DFT results

Al₂Ga₂Sb₃As (P3m1) by PBEsol+D3(BJ) (remark: doubtful: it includes the strain energy of another functional's geometry) → enthalpy of formation -0.09 eV per atom
WNb₃C₂N₂ (P3m1) by HSE06 → enthalpy of formation -0.70 eV per atom
Co-Cu-Ni compound Co₂Cu₃Ni₃ (Pm) by PBEsol → enthalpy of formation 0.07 eV per atom
Ni₂CoGe (nickel cobalt germanide) (F4̄3m) by r2SCAN → enthalpy of formation -0.06 eV per atom
LiRhCo₂C (lithium rhodium cobalt carbide) (P4/mmm) by mBEEF (remark: doubtful: it includes the strain energy of another functional's geometry) → enthalpy of formation 0.04 eV per atom
Mg3HfTi2Pt6 (Cmmm) by PBEsol → enthalpy of formation -0.91 eV per atom
La₂AlTe (lanthanum aluminum telluride) (R3̄m) by PBEsol → enthalpy of formation -0.82 eV per atom
Ni-Ag-Sn compound Ni₃Ag₃Sn₂ (P4mm) by PET-OMat-S (machine-learned potential) (remark: doubtful: it relaxed to a cell whose proportions differ from the given one's by over 8%) → enthalpy of formation -0.02 eV per atom
SeO₂Cl₂ (Fdd2) by rev-vdW-DF2 → enthalpy of formation -0.37 eV per atom
La₆Cr₆P₁₇ (lanthanum chromium phosphide) (Fmm2) by PBE → enthalpy of formation -0.68 eV per atom
Hf3Mn2Ag (P4/mmm) by RPA@r2SCAN (remark: doubtful: it includes the strain energy of another functional's geometry) → enthalpy of formation -0.10 eV per atom
Rh-Ag-Ni-Al compound RhAgNiAl₅ (P3m1) by HSE06 (remark: doubtful: it includes the strain energy of another functional's geometry) → enthalpy of formation -0.49 eV per atom
TiVGe (titanium vanadium germanide) (P6̄2m) by PET-OMat-S (machine-learned potential) → enthalpy of formation -0.50 eV per atom
Ti6CdSn (Pmm2) by MS2 (remark: doubtful: it includes the strain energy of another functional's geometry) → enthalpy of formation -0.17 eV per atom
Mg-Pt compound MgPt₂ (Pnma) by PET-OMat-S (machine-learned potential) → enthalpy of formation -0.66 eV per atom
Zn5HgSSe5 (R3) by PBEsol → enthalpy of formation -0.59 eV per atom